Crystal, Case, Method, Remark, Energy of the transition state relative to the neutral site alone and HF in the gas [eV]
near-interface Hf-O bond in amorphous HfO2 on 1L WS2, "2.2 Å into the amorphous HfO2 from interface 1, total charge 0, reaction: Hf-O + HF → Hf-F + H-O", HISS, one path at one site in one model; a doubtful saddle; no saddle lies above both ends; not checked against measurements, 0.49